With PBEsol, we obtain for tetragonal iron hemiboride (I4/mcm) (under 3 GPa pressure) a volume change of -1.218 %.
With HSE06, we obtain for rhombohedral Cd6S5Te (R3) (under 6 GPa pressure) a volume change of -8.686 %.
Calculations on Ga3B2SbN3As3 (P31m) (at 1.5 GPa) with r2SCAN yield a volume change of -1.412 %.
With HSE06, we obtain for ScAgCr2O8 (I-4m2) (at 12 GPa) a volume change of -8.760 %.
With r2SCAN, we obtain for Ba4Zr3O10 (I4/mmm) (at 4 GPa) a volume change of -2.658 %.
Calculations on hexagonal Sr2CuZn2Sb3 (P63/mmc) (under 2 GPa pressure) with r2SCAN yield a volume change of -3.710 %.
With r2SCAN, we obtain for rhombohedral Ti3Nb2V2N7 (R3m) (under 10 GPa pressure) a volume change of -2.971 %.
With r2SCAN, we obtain for rhombohedral InGa6As6Sb (R3m) (under 8 GPa pressure) a volume change of -9.311 %.
Calculations on tetragonal Na2ZnSnSe4 (I-42m) (under 2 GPa pressure) with HSE06 yield a volume change of -6.256 %.
With r2SCAN, we obtain for rhombohedral LaLuCu2O6 (R32) (under 12 GPa pressure) a volume change of -5.513 %.
With HSE06, we obtain for tetragonal silicon(IV) sulfide (I-42d) (under 6 GPa pressure) a volume change of -15.10 %.
Calculations on wurtzite lithium bromide (P63mc) (under 1.5 GPa pressure) with PBEsol yield a volume change of -6.096 %.
Calculations on ErZrBi (P4/nmm) (at 1.5 GPa) with PBEsol yield a volume change of -2.220 %.
Calculations on Ga5Al3Te3Se5 (P3m1) (at 2 GPa) with HSE06+D3 yield a volume change of -7.335 %.
With PBEsol, we obtain for monoclinic Nb2Co7 (C2/m) (under 15 GPa pressure) a volume change of -5.529 %.
With PBEsol, we obtain for hexagonal titanium(IV) oxide (P63/mmc) (under 2 GPa pressure) a volume change of -1.990 %.
Calculations on rhombohedral Nb3Sb2 (R-3m) (under 1 GPa pressure) with r2SCAN yield a volume change of -0.758 %.
With r2SCAN, we obtain for rhombohedral HfWCSi (R3m) (under 10 GPa pressure) a volume change of -4.438 %.
Calculations on MnRuRhGa (R3m) (at 6 GPa) with PBEsol yield a volume change of -2.424 %.
Calculations on rhombohedral In2Ga4AlP7 (R3m) (under 1.5 GPa pressure) with HSE06 yield a volume change of -1.792 %.
Calculations on VWS3Se (P3m1) (at 4 GPa) with r2SCAN+D3(BJ) yield a volume change of -6.691 %.
Calculations on tetragonal NiCo2Ge2 (P4/mbm) (under 5 GPa pressure) with r2SCAN yield a volume change of -2.386 %.
Calculations on Ba2In5Al3 (P-4m2) (at 1 GPa) with r2SCAN yield a volume change of -2.091 %.
With r2SCAN, we obtain for rhombohedral Al6C3N2 (R-3m) (under 3 GPa pressure) a volume change of -1.620 %.
With r2SCAN, we obtain for orthorhombic PbSn2ZnTe4 (Pmm2) (under 1.5 GPa pressure) a volume change of -4.843 %.
With r2SCAN, we obtain for TaMo8 (I4/mmm) (at 1.5 GPa) a volume change of -0.560 %.
Calculations on tetragonal Cs2NaSbO4 (I-4) (under 1.5 GPa pressure) with HSE06 yield a volume change of -4.680 %.
Calculations on rhombohedral TiPt2S6 (R-3) (under 3 GPa pressure) with HSE06+D3 yield a volume change of -8.654 %.
With r2SCAN, we obtain for NbWCN (P3m1) (at 9 GPa) a volume change of -2.601 %.
With HSE06+D3, we obtain for rhombohedral GeCl3 (R-3) (under 3 GPa pressure) a volume change of -22.17 %.
Calculations on trigonal HfTi2SnS8 (P3m1) (under 1 GPa pressure) with HSE06+D3 yield a volume change of -3.855 %.
Calculations on hexagonal monostrontium ruthenate (P63mc) (under 20 GPa pressure) with r2SCAN yield a volume change of -15.94 %.